Simulation summary

Formula & Symmetry & System & Functional & Remark & Result \\
\hline
wurtzite Al0.75Sc0.25N doped with 2.08% B on the cation sites & - & stress-free, one quasi-random Al35Sc12BN48 cell & r2SCAN meta-GGA & - & basal-plane static dielectric constant at fixed strain 9.33; static dielectric tensor component ε_33 at fixed strain 12.24 \\
LaSn2 & No. 65 & r2SCAN structure, axes a < c < b & PBEsol + Boltzmann transport with a constant mean free path & not checked against measurements & transverse orbital magnetoresistance Δρ/ρ at Bλ = 100 T nm (averaged over three axes) 2.8 %; transverse orbital magnetoresistance Δρ/ρ at Bλ = 1000 T nm (averaged over three axes) 56 %; longitudinal Lorentz-force magnetoresistance Δρ/ρ_0 (three-axis mean, B × mean free path = 100 T nm) 1.3 %; longitudinal Lorentz-force magnetoresistance Δρ/ρ_0 (three-axis mean, B × mean free path = 1000 T nm) 18 % \\
one H atom captured in an O vacancy in a-InGaZnO_x (In:Ga:Zn = 2:1:1) & - & charge -1, with H bonded to In at 1.84 Å, In at 2.05 Å, and 2.96 Å from the nearest O & r2SCAN meta-GGA & a learned potential made the glass; this method's wavenumbers just missed their lab check & ω_max of H (harmonic) 1424 cm⁻¹; Bader charge of the hydrogen atom -0.47 e \\
gas-phase formation of Ni(SiH3)Cl and HCl from NiCl2 and SiH4 by silylation & - & - & PW6B95-D3(BJ)//ωB97X-D3(BJ) & not checked against measurements; the saddle lies below the separated products & H(TS) − H(separated reactants) at 298 K on the triplet (S = 1) surface 102.6 kJ/mol \\
second intermediate in the aqueous cleavage of the Si-O bond of Si(OSiH3)2(OH)-OSiH3 (a cluster model of SiO2) by HF2⁻ with NH4⁺ & - & 3 further explicit waters, etchant at 1 mol/L, its parts already together, associative path; at this point: adduct & ωB97M-V/SMD//B3LYP-D4 & - & Wiberg bond index (WBI) for the Si-O bond to the departing group 0.38; net atomic charge of the silicon centre from intrinsic atomic orbitals 1.90 e; IAO atomic charge on the departing O atom -0.87 e; Si-F WBO (newly formed bond) 0.49 \\
AlH2(N(CH3)3)/Ru(0001) & - & - & optB88-vdW//rev-vdW-DF2 & the same calculation in rev-vdW-DF2 missed its lab check & reaction energy to form it from solid aluminum and gaseous CH4, NH3 and H2 -1.02 eV \\
a-Ga-Zn-O (cation ratio Ga:Zn = 1:2) & - & Ga atom (neighbours O at 1.89, 1.93 and 2.00 Å; nearest metal Zn at 3.09 Å; 2.67 Å from the defect) with the most spin in its sphere at an O vacancy holding one H (charge 0; as H on metal; the missing O was bonded to 1 Ga and 3 Zn; nearest metals Zn at 1.7 Å, Zn at 1.9 Å, Zn at 2.3 Å, Ga at 2.7 Å and Zn at 3.3 Å) & LAK on r²SCAN geometries & a learned potential made the glass; this form is never the stable one in HSE06 & spin-up minus spin-down s-electron count in the atomic PAW sphere 0.117 electrons; α minus β p-electron population in the atom's PAW sphere 0.058 electrons; d-projected spin population within the atomic PAW sphere 0.010 electrons \\
amorphous gallium zinc oxide (Ga:Zn = 2:1 in atomic ratio) with interstitial oxygen & - & at a site where it rests at charge 0 as a peroxide ion, with O bonded to Ga at 2.06 Å, Ga at 2.22 Å, and O bonded to Ga at 1.95 Å, Ga at 2.08 Å, Fermi level at the conduction band minimum, against ½O2 & HISS & a learned potential made the glass; not checked against measurements, and a related check on crystals missed; a single hole may be bound too weakly; one site in one model & E_f (q = -1) -0.26 eV \\
pair of neutral C and As atoms in vacuum & - & lowest electronic state found, relative to the separate atoms & scalar-relativistic ωB97M-V & not checked against measurements & pair interaction energy at an interatomic distance of 0.125 Å 9441.5 eV; pair interaction energy at an interatomic distance of 0.15 Å 6804.1 eV; pair interaction energy at an interatomic distance of 0.2 Å 3869.6 eV; pair interaction energy at an interatomic distance of 0.25 Å 2431.4 eV; pair interaction energy at an interatomic distance of 0.3 Å 1650.5 eV; pair interaction energy at an interatomic distance of 0.35 Å 1161.4 eV \\
substitutional gallium (Ga_Al) near the interface in an amorphous Al2O3-on-InGaZn4O7 stack, both layers amorphous & - & 0.9 Å into the amorphous Al2O3 from interface 1, at a site bonded to 4 O, Fermi level at the VBM of amorphous InGaZn4O7, against α-Ga and fcc Al & HISS & one site in one model; a hybrid's energy for a metal is a doubtful reference; not checked against measurements & E_f (q = 0) 2.99 eV \\
Dy2O3 & Ia-3 & interstitial As & HSE06 hybrid DFT & a lower state may be missing; an unsure finite-size correction; the host's gap may be too narrow; this method missed its lab check; 4f levels left out & (+3/+5) thermodynamic transition level above the valence band edge 0.87 eV; (+3/+5) thermodynamic transition level below the conduction band edge 4.61 eV \\
interstitial Ga in amorphous Si4O5N2 & - & Fermi level at mid-gap & PBEsol on r²SCAN geometries & not checked against measurements; a learned potential made the glass; the cell was lower at charge 0, which isn't counted & thermodynamically stable charge state 1 e \\
one Bi atom on free-standing pristine monolayer 1T-PtS2 & - & where it lands & r²SCAN+rVV10 & - & Q_B(Bi) 0.85 e; m_Hirshfeld(Bi) 0.54 μ_B; total spin magnetic moment 1 μ_B; shortest Bi-S distance 2.50 Å; shortest Bi-Pt distance 2.71 Å \\
CoSi2 & No. 225 & random distribution of Si on the Co sublattice, 12.1 per 100 lattice sites, or 36% of the Co sites, atoms at rest, averaged over directions & LDA + Kubo-Greenwood on PBEsol geometries & not checked against measurements; a cell changed shape, which a film might not allow & residual resistivity ρ_0 130 uOhm cm; concentration-normalised residual resistivity of the defects 11 μΩ cm per % of sites \\
V_O defect in the interface region of Al2O3 on GaN(0001) & - & 2.9 Å into the amorphous Al2O3 from interface 2, the N face, (000-1), of GaN against Al2O3, at a site bonded to 3 Al & HSE06 hybrid DFT & one site in one model & net spin polarization N↑ − N↓ in charge state +1 1 μ_B; shortest distance between Al atoms on opposite sides of the vacancy, charge state +1 2.83 Å; peak single-atom spin from Hirshfeld population analysis, on Al, in the +1 charge state 0.33 μ_B \\
gaseous Y(MeCp)3 & - & - & PBE0-D3(BJ) & - & shortest centre–ligand Y–C bond length 2.645 Å; longest Y–C coordination distance at the Y center 2.708 Å; central Y atomic charge from intrinsic atomic orbitals 1.24 e; Bader partial charge on the Y centre 1.94 e \\
CH3Br* → CH3* + Br* on Mo(111) & - & - & rev-vdW-DF2 & this method missed its lab check & energy barrier for the surface reaction from the adsorbed initial state 0.10 eV; transition-state energy referenced to the vapour-phase reactant -0.64 eV \\
loss of NH2 from gas-phase SiH(NH2)3⁺ to form SiH(NH2)2⁺ & - & - & ωB97M-V//ωB97X-D3(BJ) & not checked against measurements & energy of dissociation at 0 K 1.77 eV \\
Si–N bond cleavage in Si(CH3)2(NH2)-NHSiH3 (a cluster model of SiCN) by HF together with H3O⁺ in aqueous solution & - & 3 further explicit waters, etchant at 1 mol/L, its parts already together, associative path & PBE0-D3(BJ)/SMD//B3LYP-D4 & this method missed its lab check; in ωB97M-V/SMD it lies below a neighboring minimum, so is no barrier from that side & Gibbs free energy of the second transition state (H transfer) relative to the separated reactants at 25 °C -45.5 kJ/mol \\
amorphous InGaZnO4 (a-InGaZnO4) & - & O atom (bonded to 1 In and 2 Zn; 2.83 Å from the defect) at an O vacancy holding one H (charge -1; as H on metal; the missing O was bonded to 3 In and 1 Ga; nearest metals Ga at 2.0 Å, Ga at 2.2 Å, In at 2.3 Å, In at 2.3 Å and In at 2.9 Å) & r2SCAN meta-GGA & such values missed their lab check; a learned potential made the glass; metals trap two of the electrons, and in HSE06 such forms are almost never as stable as charge +1; includes a lasting rearrangement of the glass; the sign means little, as η is near 1 & ¹⁷O C_Q -3.93 MHz; electric field gradient asymmetry parameter 0.96 \\
surface-bound Al(N(CH3)2)2F on Al3Ti(110) with aluminum termination & - & - & detailed balance with unit sticking on r²SCAN+rVV10//rev-vdW-DF2 & the same calculation in rev-vdW-DF2 missed its lab check on binding energies & log10 of the desorption rate constant in s⁻¹ at 200 °C -12.2; log10 of the desorption rate constant in s⁻¹ at 300 °C -6.6; log10 of the desorption rate constant in s⁻¹ at 400 °C -2.7 \\
solid Sn(C9H15N2Si)Cl3 (C9H15N2Si has SMILES Cc1cccc([N-][Si](C)(C)C)n1) & - & molecular crystal, space group P-1, 4 formula units per primitive cell & PBE0-D4//rev-vdW-DF2 & the same calculation in rev-vdW-DF2 missed its lab check on differences between like compounds & electronic energy change on sublimation (no vibrational terms) 112.9 kJ/mol; ΔH_sub(298 K) estimated as ΔE_static − 2RT 107.9 kJ/mol; D4 vdW part of the vibrationless sublimation energy 118.5 kJ/mol \\
a free-standing (110) film of 2 cation layers cut from non-polar orthorhombic (Pbcn) ZrO2 & - & indexed on a 5.0 × 5.6 × 5.2 Å cell, bare, held to its symmetry & one-shot HSE06 on r²SCAN+rVV10 orbitals and geometries & not checked against measurements & energy of the uncleaved crystal above the bulk monoclinic phase (space group P21/c) 108.6 meV per cation \\
Cu2O(100) with bridging OH at an areal density of 5.6/nm², standing in for copper's native oxide & - & reaction butanal → C4H7O* + H* (by C-H scission), 1.43 nm² cell, gas at 10 Pa & transition-state theory on rev-vdW-DF2//r²SCAN+rVV10 & this method missed its lab check on sticking probabilities; with estimated vibrations & log k (base 10, k in s⁻¹) for the surface reaction from the adsorbed state at 250 °C -2.2 \\